DFT results

Q: What does vdW-DF3-opt1 give for V4C3 in Cmmm?
A: The average DOS within approximately ±0.2 eV of the Fermi level is 0.590 states/eV per atom.

Q: What does rev-vdW-DF2 give for LaLu₃S₈ in P1 (remark: doubtful: it includes the strain energy of another functional's geometry)?
A: The formation enthalpy is -1.92 eV atom⁻¹.